Formula	Symmetry	System	Method	Remark	Result	observed
cubic rubidium aluminate	Fd-3m	-0.8% (111) biaxial strain	GGA-PBEsol	-	E(ε) − E(0) 1.552 meV per atom; mean in-plane stress σ_∥ (positive = tensile) -1.768 GPa	-
KLiTe	P4/nmm	+3% biaxial strain in the (001) plane	PET-OMAD-S (machine-learned potential)	-	E(ε) − E(0) 5.418 meV per atom; mean in-plane stress σ_∥ (positive = tensile) 0.959 GPa	-
cubic Ni2AgGe	Fm-3m	-	GGA-PBEsol	-	D(E) averaged from about 0.2 eV below to about 0.2 eV above E_F 0.578 states/eV per atom; average electron speed at the Fermi level 5.679 10⁵ m/s; G_VRH 10.24 GPa; Hill Young's modulus E_H 30.12 GPa; elastic constant C11 180.7 GPa; elastic constant C12 171.5 GPa	-
B1 strontium monosulfide	-	-	PBE0@PBE	-	theoretical band gap E_g 4.24 eV	band gap 4.1 eV (298 K)
tetragonal NaSmS2	P4/mmm	-0.8% (001) biaxial strain	GGA-PBE	-	lattice parameter along the a axis 4.060 angstrom; lattice parameter c 5.595 angstrom; crystal density 4.276 g/cm3; mean nearest-neighbour distance 2.798 angstrom; shortest Na–X distance (X in the first shell) 2.798 angstrom; longest Na–X distance (X = first-shell neighbor) 2.871 angstrom	-
ordered GaSe0.5S0.5	-	two-dimensional crystal, isotropic in-plane strain of +2%	GGA-PBE	-	min. optical phonon freq. at Γ (imag. as negative) 60.65 1/cm	-
rhombohedral LiCuTa2O6	R3	-	GGA-PBEsol	-	crystal density 8.200 g/cm3; mean nearest-neighbour distance 1.958 angstrom; lattice parameter along the a axis 5.155 angstrom; lattice parameter c 13.95 angstrom; Cu-site bond length averaged over the 3 nearest neighbours 1.982 angstrom	-
monoclinic Cs2AlGaS4	C2	under biaxial strain of +2.4% in the (001) plane, other dimensions fixed	GW (G0W0 from PBEsol)	-	theoretical minimum direct energy gap 4.865 eV	-
orthorhombic ordered GaP0.25As0.75	Amm2	+3% (001) biaxial strain	GFN1-xTB (tight binding)	-	min. optical phonon freq. at Γ (imag. as negative) 52.10 1/cm	-
orthorhombic Pt3Zn3Sn2	Pmm2	uniaxially strained by -1% along [100]	r2SCAN meta-GGA	-	lattice parameter along the a axis 4.759 angstrom; unit-cell parameter b 6.035 angstrom; lattice parameter c 4.641 angstrom; crystal density 12.69 g/cm3; mean nearest-neighbour distance 2.654 angstrom; shortest Sn–X distance (X in the first shell) 2.688 angstrom	-
K6TaNbSe16	C2	-	HSE06@PBE	-	theoretical band gap E_g 1.61 eV	-
tetragonal SrCaCr2Bi4	P4mm	-	rSCAN	not the ground state	spin polarisation near the Fermi level 69.38 %; maximum atom-resolved spin moment 3.897 Bohr magnetons	-
ZrSeTe	-	sheet	GGA-PBE	-	D(E) averaged from about 0.2 eV below to about 0.2 eV above E_F 0.215 states/eV per atom	-
rhombohedral MgZn5O6	R3	-1.5% (10-10) biaxial strain	GGA-PBEsol	-	electron band mass 0.19 m₀	-
tetragonal TiTaRu2	P4/mmm	pressure: 2 GPa	r2SCAN meta-GGA	-	theoretical band gap E_g 0.00 eV	-
In3AlP2N2	Ima2	-	r2SCAN meta-GGA	-	V/N 18.9 Å^3/atom	-
Zr2VSe6	-	two-dimensional crystal	DFT-LDA	doubtful	D(E) averaged from about 0.2 eV below to about 0.2 eV above E_F 0.490 states/eV per atom	-
hexagonal Zr2Fe3Al	P63/mmc	-	GGA-PBE	-	V/N 14.9 Å^3/atom	-
trigonal Sn3SSe2	P-3m1	-	GGA-PBE	-	min. optical phonon freq. at Γ (imag. as negative) -34.20 1/cm	-
tetragonal CaAl2ZrO6	P4/mmm	-	GGA-PBEsol	without LO-TO splitting	highest phonon wavenumber at q = 0 (without LO–TO splitting) 841 1/cm	-
orthorhombic PbBiFeTiO6	Imm2	+3% (001) biaxial strain	PET-OMat-S (machine-learned potential)	-	V/N 14.0 Å^3/atom	-
rhombohedral HfNbCN	R3m	-	r2SCAN meta-GGA	-	V/N 11.5 Å^3/atom	-
orthorhombic TaV3O8	Amm2	uniaxially strained by +0.5% along [010]	r2SCAN meta-GGA	-	magnetic moment per atom 0.33 μB per atom	-
tetragonal ordered W0.5Mo0.5O3	P4/nmm	+1% (110) biaxial strain	GGA-PBEsol	-	lattice parameter along the a axis 5.310 angstrom; lattice parameter c 8.058 angstrom; crystal density 5.493 g/cm3; mean nearest-neighbour distance 1.806 angstrom; shortest W–X distance (X in the first shell) 1.736 angstrom; longest W–X distance (X = first-shell neighbor) 1.910 angstrom	-